nitrogen substituting for oxygen in amorphous InGaZnO₄ generated with a cooling rate of 270 K/ps, where the host O atom was bonded to Zn at 2.00 and 2.00 Å, to In at 2.09 Å and to Ga at 2.26 Å; HSE06 (relaxed in HSE06) (remark: a learned potential made the glass; not checked against measurements, and a related check on crystals missed; one site in one model); (0/1−) level's depth below the conduction band minimum: 0.50 eV; (0/1−) level relative to the valence band maximum: 1.86 eV